DFT results

| formula | symmetry | system | theory | remark | surface energy per unit area [J m⁻²] |
|---|---|---|---|---|---|
| rhombohedral CdSeTe4Zn4 | #160 | (11-20) slab, 6.4 Å slab | r2SCAN+SOC | doubtful: it includes the strain energy of another functional's geometry | 0.30 |
| tetragonal AgAu2 | #139 | (001) slab, 18.4 Å slab | SevenNet-0 (machine-learned potential) | - | 0.69 |
| Ba7GaBi2O2 | I4/mmm | (100) surface, 7.9 Å film | DFT-r2SCAN | - | 0.55 |
| cubic AlAu2Sc | #225 | (110) slab, 9.2 Å slab | vdW-DF-cx | doubtful: it includes the strain energy of another functional's geometry | 1.56 |
| tetragonal PtRh | #129 | (100) slab, 10.9 Å slab | PET-MAD-S 1.6 (machine-learned potential) | - | 2.31 |
| tetragonal CuIr2O6 | #136 | (100) slab, 6.7 Å slab | DFT-r2SCAN | - | 1.73 |
| orthorhombic MoNbW4 | #38 | (010) slab, 9.5 Å slab | r2SCAN+SOC | doubtful: it includes the strain energy of another functional's geometry | 3.95 |
| orthorhombic CdHgS2 | #33 | (100) slab, 7.2 Å slab | DFT (LDA) | doubtful: it includes the strain energy of another functional's geometry | 0.45 |
| orthorhombic Ag2AlBaSe4 | #23 | (010) slab, 10.7 Å slab | PET-MAD-S 1.6 (machine-learned potential) | doubtful | 0.41 |
| monoclinic Fe3PdPt2 | #10 | (001) slab, 6.5 Å slab | PBEsol+SOC | - | 2.02 |
| trigonal Au2Ga2MgSr | #164 | (10-10) slab, 15.4 Å slab | DFT-PBEsol | - | 1.20 |
| tetragonal CePd2Si2 | #139 | (100) slab, 4.1 Å slab | PBEsol+SOC | - | 1.68 |